First-principles data

Within DFT-HSE06, Sn₃GeO₅ in No. 4 is found to have a theoretical minimum vertical gap between the valence and conduction bands of 2.64 eV, a theoretical E_g^SOC of 2.30 eV and a theoretical smallest direct gap including spin–orbit coupling (SOC) of 2.61 eV.
Within DFT-HSE06, Ca2HoTaO6 in P21/c (remark: 4f levels left out) is found to have a theoretical minimum vertical gap between the valence and conduction bands of 5.73 eV, a theoretical E_g^SOC of 5.62 eV and a theoretical smallest direct gap including spin–orbit coupling (SOC) of 5.62 eV.